| Compound | Case | Theory | Result |
|---|---|---|---|
| AlHMe2 adsorbed on a free monolayer of MoS2 | intact molecule, surface coverage 0.72 nm^-2 | r2SCAN+rVV10 | length of the shortest adsorbate-to-surface Al-S bond 2.63 Å; largest change in aluminum-carbon bond length on adsorption 0.012 Å; largest change in aluminum-hydrogen bond length on adsorption 0.010 Å |
| AlMe2Cl adsorbed on zinc-blende ZnS(110), with one H2S for each top Zn, a third of them split into SH and H | intact molecule, surface coverage 0.82 nm^-2 | r2SCAN+rVV10 | length of the shortest adsorbate-to-surface Al-S bond 2.40 Å; d_min(H···Cl) for S-H···Cl hydrogen bonds donated by the surface 2.19 Å; largest change in aluminum-chlorine bond length on adsorption 0.104 Å; largest change in aluminum-carbon bond length on adsorption 0.017 Å |